First-principles data

Q: What does RPBE//r²SCAN+rVV10 give for the reaction Al(CH3CN)* + CH3CN(g) → Al(CH3CN)2* at the added Al atom (originally bonded to 5 F) on α-AlF3 (01-12) surface with one additional AlF3 unit on it (cell area 1.92 nm²) (remark: not checked against measurements; a state may be metastable)?
A: The ligand uptake energy (negative = exothermic) is -0.99 eV.

Task: estimate the r²SCAN+rVV10//rev-vdW-DF2 result for H elimination from SiH3OC(CH3)(CHC(CH3)(O))* on Ni/Si-terminated NiSi(010), lattice axes ordered b < a < c, yielding SiH2OC(CH3)(CHC(CH3)(O))* + H* (remark: the same calculation in rev-vdW-DF2 missed its lab check; a lower, chelated state may have been missed; the barrier may be too low, as DFT didn't follow the whole path).
Answer: reaction barrier measured from the adsorbed reactant 0.19 eV